DFT results

Q: What does HSE06 give for FrCsAu6Se4 (C2/m) (+2.4% biaxial strain in the (010) plane)?
A: The maximum distance from Se to its first-shell neighbors is 2.444 Å and the out-of-plane strain ε⊥ for the (010) orientation is -2.467 %.

Task: estimate the r²SCAN result for orthorhombic Bi2Se3 (Pnma).
Answer: maximum distance from Se to its first-shell neighbors 3.212 Å

Task: estimate the HSE06+D3 result for C2HgN2Se2 (P2_1/c) (uniaxial [010] strain of -1%).
Answer: maximum distance from Se to its first-shell neighbors 1.821 Å and average Poisson strain 0.281 %

Q: What does r²SCAN give for ordered Hf0.25Ti0.75Se2 (C2/m) (under 1.5 GPa pressure)?
A: The maximum distance from Se to its first-shell neighbors is 2.670 Å and the relative volume change is -2.348 %.

Q: What does HSE06+D3 give for TeSe (P1) (uniaxial [100] strain of -1%)?
A: The maximum distance from Se to its first-shell neighbors is 2.591 Å.

Q: What does HSE06 give for ordered MgTe0.2Se0.8 (Immm) ((100) in-plane biaxial strain of +2%)?
A: The maximum distance from Se to its first-shell neighbors is 2.843 Å and the out-of-plane strain ε⊥ for the (100) orientation is -1.025 %.

Task: estimate the r²SCAN result for Y7In2Se3 (C2/m) ((001) in-plane biaxial strain of -1.5%).
Answer: maximum distance from Se to its first-shell neighbors 2.905 Å and out-of-plane strain ε⊥ for the (001) orientation 1.488 %

Q: What does r²SCAN give for ordered HfS0.5Se0.5Te (Pmm2)?
A: The maximum distance from Se to its first-shell neighbors is 2.799 Å.

Q: What does r²SCAN give for Cs2SnPbSe6 (P1) ((001) in-plane biaxial strain of +1%)?
A: The maximum distance from Se to its first-shell neighbors is 2.841 Å.

Q: What does r²SCAN give for Hg3TeSe2 (Cmc2_1) (uniaxial [001] strain of -3%)?
A: The maximum distance from Se to its first-shell neighbors is 2.686 Å and the average Poisson strain is 0.946 %.

Task: estimate the r²SCAN+D3(BJ) result for Ti2PtSe6 (C2/m) (under 6 GPa pressure).
Answer: maximum distance from Se to its first-shell neighbors 2.526 Å and relative volume change -11.37 %

Q: What does HSE06 give for ordered Al1.5Ga0.5Se3 (Cm) ((001) in-plane biaxial strain of +1.5%)?
A: The maximum distance from Se to its first-shell neighbors is 2.478 Å and the out-of-plane strain ε⊥ for the (001) orientation is -0.628 %.

Task: estimate the HSE06 result for ordered Ba0.2Ca0.8Te0.6Se0.4 (Cm) ((010) in-plane biaxial strain of -1.2%).
Answer: maximum distance from Se to its first-shell neighbors 3.209 Å and out-of-plane strain ε⊥ for the (010) orientation 0.827 %

Q: What does HSE06+D3 give for SnGe2SSe5 (Cm) ((001) in-plane biaxial strain of +2.4%)?
A: The maximum distance from Se to its first-shell neighbors is 2.714 Å and the out-of-plane strain ε⊥ for the (001) orientation is -1.890 %.

Q: What does GGA-PBEsol give for CaAg2PbSSe3 (P1) (under 2 GPa pressure)?
A: The maximum distance from Se to its first-shell neighbors is 3.219 Å and the relative volume change is -4.797 %.

Task: estimate the HSE06 result for silicon diselenide (P2_1/c) (uniaxial [010] strain of -2%).
Answer: maximum distance from Se to its first-shell neighbors 2.298 Å and average Poisson strain 0.905 %